formula & case & method & remark & result \\
\hline
low-density amorphous InGaZnO4 (5.53 g/cm³) & Zn atom (bonded to 4 O; 3.46 Å from the defect) at interstitial H (charge -1; as a hydroxyl; nearest metals Zn at 2.4 Å, Zn at 2.4 Å, Ga at 2.5 Å, In at 2.9 Å and Ga at 2.9 Å) & r2SCAN & such values missed their lab check; a learned potential made the glass; metals trap two of the electrons, and in HSE06 such forms are almost never as stable as charge +1; includes a lasting rearrangement of the glass & quadrupole coupling C_Q of ⁶⁷Zn 17.1 MHz; field-gradient asymmetry η 0.75 \\
amorphous In-Ga-Zn oxide (In:Ga:Zn = 1:3:6) & Zn atom (bonded to 3 O; to 4 O without the defect; 2.92 Å from the defect) at an O vacancy (charge +2; the missing O was bonded to 1 Ga and 3 Zn; nearest metals Ga at 2.1 Å, Zn at 2.4 Å, Zn at 2.4 Å, Zn at 2.6 Å and Zn at 2.9 Å) & r2SCAN & such values missed their lab check; a learned potential made the glass; includes a lasting rearrangement of the glass & quadrupole coupling C_Q of ⁶⁷Zn 41.0 MHz; field-gradient asymmetry η 0.28 \\
a-InGaZnO (In:Ga:Zn = 1:1:4) & Zn atom (bonded to 4 O; 3.42 Å from the defect) at an O vacancy (charge 0; the missing O was bonded to 1 Ga and 2 Zn; nearest metals Zn at 1.5 Å, Ga at 1.6 Å, Zn at 1.8 Å, Zn at 3.4 Å and In at 3.6 Å) & r2SCAN & such values missed their lab check; a learned potential made the glass & quadrupole coupling C_Q of ⁶⁷Zn -13.4 MHz; field-gradient asymmetry η 0.89 \\
a-InGaZnO (In:Ga:Zn = 3:1:2) & Zn atom (bonded to 3 O; to 4 O without the defect; 2.43 Å from the defect) at an O vacancy holding one H (charge -1; as H on metal; the missing O was bonded to 1 In, 1 Ga and 2 Zn; nearest metals Zn at 1.9 Å, Ga at 1.9 Å, Zn at 2.4 Å, In at 3.2 Å and Ga at 3.4 Å) & LAK on r2SCAN geometries & such values missed their lab check; a learned potential made the glass; it may ionize in a larger cell; metals trap two of the electrons, and in HSE06 such forms are almost never as stable as charge +1 & quadrupole coupling C_Q of ⁶⁷Zn 50.9 MHz \\